formula & symmetry & system & theory & result \\
\hline
LiSc$_2$SbO$_6$ & R3 & - & r²SCAN & calculated band gap 4.53 eV \\
TlZnS$_2$ & P-3m1 & - & r2SCAN+rVV10 & energy of formation -0.59 eV per atom \\
GeF$_3$ & P2$_1$/c & - & r²SCAN & bulk modulus 17 GPa \\
LaScSe$_3$ & Pnma & - & r²SCAN & calculated band gap 1.64 eV \\
ScPt$_3$H & Pm-3m & - & r²SCAN & density 15.83 g/cm³; cohesive energy 5.47 eV/atom; states at Fermi level 0.036 per eV per atom \\
LuFe$_2$B$_2$ & I4/mmm & - & r²SCAN & shear modulus 99.8 GPa; Young's modulus 256 GPa \\
Na$_2$PdH$_6$ & Fm-3m & temperature: 300, doping: 20 & a constant relaxation time in r2SCAN with spin-orbit coupling & Seebeck coefficient with 10²⁰ electrons per cm³ at 300 K from the bands alone -115 μV/K; Seebeck coefficient with 10²⁰ holes per cm³ at 300 K from the bands alone 370 μV/K \\
BaAgTeBr & P4/nmm & temperature: 300, bands: hse06, carriers: electrons, doping: 19 & phonons at Γ and the response to a field (r2SCAN+rVV10) & static permittivity, as AMSET was given it 14.1; polar phonon's effective energy 17 meV \\